Simulation summary

We ran r2SCAN + transition-state theory on interstitial F in non-crystalline Ga-Zn oxide of metal ratio Ga:Zn = 1:1 (site average) (remark: a learned potential made the glass; not checked against measurements; a lower hop is often missed; one hop doesn't show how mobile it is) and found that its log10 of the F jump frequency per second via the lowest-barrier path, q = -1, at 100 °C is -0.6, its log10 of the F jump frequency per second via the lowest-barrier path, q = -1, at 250 °C is 3.3 and its log10 of the F jump frequency per second via the lowest-barrier path, q = -1, at 400 °C is 5.4.
When interstitial H in non-crystalline In-Al oxide of metal ratio In:Al = 2:1 (site average) is calculated with DD-PBE0 + transition-state theory with r2SCAN prefactors (remark: a learned potential made the glass; not checked against measurements; only 6 of 12 sites gave a value; in r2SCAN it would probably ionise first at most sites; a larger cell would probably lower r2SCAN's barrier at some sites), the lg(k/s⁻¹) at 100 °C of the lowest-barrier reaction turning metal-bound H into hydroxyl, q = -1 is -1.0, the lg(k/s⁻¹) at 250 °C of the lowest-barrier reaction turning metal-bound H into hydroxyl, q = -1 is 3.1 and the lg(k/s⁻¹) at 400 °C of the lowest-barrier reaction turning metal-bound H into hydroxyl, q = -1 is 5.3.
We ran HSE06 (relaxed in HSE06) + transition-state theory with r2SCAN prefactors on Cl on O's site in amorphous In-Ga-Zn oxide (In:Ga:Zn = 3:1:1) (mean over sites) (remark: a learned potential made the glass; not checked against measurements; a lower hop is often missed; one hop doesn't show how mobile it is) and found that its log10 of the Cl jump frequency per second via the lowest-barrier path, q = +1, at 100 °C is -11.1, its log10 of the Cl jump frequency per second via the lowest-barrier path, q = +1, at 250 °C is -4.2 and its log10 of the Cl jump frequency per second via the lowest-barrier path, q = +1, at 400 °C is -0.4.